Simulation summary

O at the Σ5 (001) twist grain boundary in fcc Ir, most stable site, one solute atom per 0.74 nm² by r2SCAN -> r_min(O–Ir) measured from the solute 1.99 Å, net atomic charge of the O solute (Bader) -0.87 e, oxygen solute atomic volume from Voronoi analysis 14.6 Å^3